Computed values

Calculations on ScTaPd₆ [No. 123] with r2SCAN yield an electrons per atom (filled shells, Sc 3d) of 1.7, a band centre from the Fermi level (filled shells, Sc 3d) of -3.52 eV, an electrons per atom (filled shells, Ta 5d) of 3.7, a band centre from the Fermi level (filled shells, Ta 5d) of -4.13 eV, an electrons per atom (filled shells, Pd 4d) of 9.3 and a band centre from the Fermi level (filled shells, Pd 4d) of -4.04 eV. With r2SCAN, we obtain for Na₃Ca₂PaO₆ [No. 12] an electrons per atom (filled shells, Pa 6d) of 1.7, a band centre from the valence band top (filled shells, Pa 6d) of -2.43 eV, an electrons per atom (filled shells, Pa 5f) of 1.5, a band centre from the valence band top (filled shells, Pa 5f) of -1.16 eV, an electrons per atom (filled shells, O 2p) of 5.0 and a band centre from the valence band top (filled shells, O 2p) of -1.36 eV. With r2SCAN+rVV10, we obtain for Rb₂NaGaAs₂ [No. 72] an electrons per atom (filled shells, Rb 4p) of 6.0, a band centre from the valence band top (filled shells, Rb 4p) of -11.98 eV, an electrons per atom (filled shells, Ga 4s) of 1.1, a band centre from the valence band top (filled shells, Ga 4s) of -6.15 eV, an electrons per atom (filled shells, Ga 4p) of 1.9 and an electrons per atom (filled shells, As 4s) of 1.6. Calculations on C₈H₈CuF₆N₄Sb [No. 2] with r2SCAN+rVV10 yield an electrons per atom (filled shells, F 2p) of 5.6 and a band centre from the valence band top (filled shells, F 2p) of -5.47 eV.